DFT results

- CsLaAu2Sb2 (P63/mmc, hexagonal), (0001)-oriented surface, a different cut: r²SCAN E_surf 0.57 J/m²